Task: estimate the SevenNet-l3i5 (machine-learned potential) result for B₆NbV₂ [R-3m].
Answer: polycrystalline transverse sound velocity 5.144 km s⁻¹ and Debye temperature from elastic constants 837.4 K

Task: estimate the r²SCAN+rVV10 result for a (0 1 0)-oriented Mo₃Nb₂Ta surface [Cmmm] (9.2-Å-thick slab).
Answer: γ_surf 2.92 J/m²

Q: What does hybrid DFT (HSE06) give for MgZn5O6 [C2/m]?
A: The shortest interatomic distance is 2.113 Å.

Task: estimate the rVV10 result for Ga₃InSSe₃ [Pm].
Answer: electron band mass 0.07 m_e

Q: What does DD-PBE0 give for the V_Nb[0] defect (5-fold site) in AlLuNb₂O₈ [P1] (36-site supercell)?
A: The theoretical largest eigenvalue gap in the neighborhood of the Fermi level is 3.459 eV, the theoretical HOMO-LUMO gap is 3.459 eV, the total magnetic moment per cell is 5 Bohr magnetons and the highest spin moment of any atom is 1.403 Bohr magnetons.

Q: What does r²SCAN+rVV10 give for CsAcS2 [R3m]?
A: The formation enthalpy is -2.23 eV/atom.

Q: What does DFT (PBEsol) give for the v_V[0] defect (next to 3 Cr, 7 Mn and 4 V) in Cr₂Mn₃V₄ [P-3m1] (36-site supercell)?
A: The average DOS within approximately ±0.4 eV of the Fermi level is 0.748 states/eV per atom.

Task: estimate the PBEsol+DMFT result for Bi substituting for Mn (12-fold site) in Mn4N [Pm-3m] (3.12% Bi).
Answer: maximum PM-phase persistent d-shell moment 3.082 Bohr magnetons and largest instantaneous d-shell magnetic moment 3.402 Bohr magnetons

Task: estimate the hybrid DFT (HSE06) result for a (1 0 0)-oriented Ag₅Pd surface [Cmmm] (4.0-Å-thick slab) (remark: doubtful).
Answer: average DOS within approximately ±0.2 eV of the Fermi level 0.282 states/eV per atom

Q: What does DFT (LDA) give for the (101) surface of θ-Al2Cu [I4/mcm] (5.6 Å film) (remark: doubtful: it includes the strain energy of another functional's geometry)?
A: The γ_surf is 1.37 J/m².

Q: What does MACE-MPA-0 (machine-learned potential) give for AsCrHf [P-62m] (remark: doubtful: it relaxed to a cell whose proportions differ from the given one's by over 8%)?
A: The formation enthalpy is -0.60 eV/atom.

Task: estimate the hybrid DFT (HSE06) result for AgBa₈Rh₃ [R-3m].
Answer: average DOS within approximately ±0.4 eV of the Fermi level 0.542 states/eV per atom

Task: estimate the TM result for a (1 1 0)-oriented MoNbTaW surface [P4mm] (11.3-Å-thick slab) (remark: doubtful: it includes the strain energy of another functional's geometry).
Answer: γ_surf 3.21 J/m²

Q: What does DFT (r2SCAN) give for La3Pt7Ag2 [C2/m]?
A: The lattice parameter a is 9.570 Å, the unit cell dimension b is 5.525 Å and the c lattice constant is 9.506 Å.

Task: estimate the DFT (r2SCAN) result for CsLuTe₂ [R-3m].
Answer: V/N 38.4 Å³/atom

Q: What does hybrid DFT (HSE06) give for Al substituting for Cd in CdHg2SeTe2 [I-4m2] (1 in 5)?
A: The theoretical largest eigenvalue gap in the neighborhood of the Fermi level is 0.306 eV and the theoretical HOMO-LUMO gap is 0.000 eV.

Task: estimate the PET-MAD-S 1.6 (machine-learned potential) result for W2VMoS2Te5Se [P1] (remark: doubtful: it includes the strain energy of another functional's geometry).
Answer: mixing energy relative to W₂Mo₂S₂Te₅Se and W₂V₂S₂Te₅Se in the Cm structure -6.955 meV/atom

Q: What does DFT (r2SCAN) give for Fe4Pt2Ni [I4mm]?
A: The average DOS within approximately ±0.4 eV of the Fermi level is 0.705 states/eV per atom, the DOS spin polarization near EF is -44.13 % and the highest spin moment of any atom is 3.024 Bohr magnetons.

Q: What does DFT (r2SCAN) give for a neutral La vacancy in antiperovskite La3InO [Pm-3m] (40-atom cell)?
A: The average DOS within approximately ±0.4 eV of the Fermi level is 0.632 states/eV per atom.

Q: What does DFT (r2SCAN) give for the Cd_Al defect in AlAs₃In₂ [Cm] (on 1 of 5 sublattice sites)?
A: The lattice parameter a is 7.309 Å, the unit cell dimension b is 12.71 Å, the c lattice constant is 4.235 Å, the ⟨d⟩ from the doped site to its 4 NNs is 2.626 Å and the per-atom volume change ΔV/V0 is 1.357 %.

Q: What does DFT (PBEsol) give for a neutral Y vacancy (site 2 of 2) in Y2Sc5InN8 [R3m] (48-atom cell)?
A: The theoretical largest eigenvalue gap in the neighborhood of the Fermi level is 0.621 eV and the theoretical HOMO-LUMO gap is 0.000 eV.

Q: What does r²SCAN+D3(BJ) give for Ba₃O₈Pb₅ [I4mm]?
A: The V/N is 19.6 Å³/atom.

Q: What does DFT (r2SCAN) give for a neutral Cd vacancy in K2CdSn [Cmcm] (32-atom cell, from the pure elements)?
A: The defect formation energy is 1.44 eV.

Task: estimate the DFT (LDA) result for a (11-20)-oriented HgS₄Zn₃ surface [P3m1] (7.7-Å-thick slab).
Answer: electron affinity χ 4.30 eV

Task: estimate the DFT (r2SCAN) result for the Se_As defect in chalcopyrite AsGa₂Sb (on 1 of 8 sublattice sites) (remark: doubtful).
Answer: substitution energy 0.47 eV

Q: What does DFT (r2SCAN) give for a (0 0 1)-oriented MoO₆Rh₂ surface [P4₂/mnm] (18.0-Å-thick slab)?
A: The workfunction is 4.23 eV.

Task: estimate the DFT (r2SCAN) result for the V_Te[0] defect in AlCuSeTe [I2₁2₁2₁] (32-site supercell).
Answer: average outward displacement of the defect's nearest neighbors 0.011 Å and maximum host-atom displacement Δr_max 0.676 Å

Q: What does DFT (PBEsol) give for the Zn_Ga defect in Ga₂MoTi₂ [P4/mbm] (on 1 of 12 sublattice sites)?
A: The average DOS within approximately ±0.4 eV of the Fermi level is 0.777 states/eV per atom.

Task: estimate the DFT (PBEsol) result for the (110) surface of Ti2Nb3N5 [I4/mmm] (4.3 Å film).
Answer: average DOS within approximately ±0.2 eV of the Fermi level 0.642 states/eV per atom

Q: What does SCAN+rVV10 give for Ag substituting for Pd (site 1 of 7) in Pd14ZnAs [Amm2] (1 in 28) (remark: doubtful: it includes the strain energy of another functional's geometry)?
A: The substitution energy is -0.19 eV.

Q: What does HISS+SOC give for a (1 1 0)-oriented Ga₂InSb₃ surface [Cmc2₁] (13.0-Å-thick slab)?
A: The IP is 4.91 eV.

Task: estimate the HSE12s result for Te substituting for Se (site 3 of 4) in Mo3ReS4Se4 [P3m1] (1 in 12).
Answer: average DOS within approximately ±0.4 eV of the Fermi level 0.284 states/eV per atom